Calculated properties

PBE0-D3(BJ)//ωB97X-D3(BJ) predicts that the gas-phase ion-pair formation e⁻ + PH2(NMe2) → PH2⁻ + NMe2⁺ (rearranged) + e⁻ (remark: not checked against measurements) has a reaction threshold energy from thermochemistry at 0 K of 7.41 eV.
r²SCAN gives a Ga atom (bonded to 5 O; 2.46 Å from the defect) at an O vacancy (charge +2; the missing O was bonded to 1 In, 2 Ga and 1 Zn; nearest metals In at 2.4 Å, Ga at 2.5 Å, Zn at 2.7 Å, Ga at 2.8 Å and Zn at 3.2 Å) in amorphous In-Ga-Zn-O (In:Ga:Zn = 1:4:1) (remark: not checked against measurements; a learned potential made the glass; includes a lasting rearrangement of the glass; without the cell's charged background, about 0.2 eV higher per unit of positive charge; with the core hole its sign may differ) an initial-state Ga 1s core-level binding energy shift relative to the Ga average in the defect-free film of 0.01 eV and a defect-induced initial-state shift in the Ga 1s binding energy of the same atom of -0.17 eV.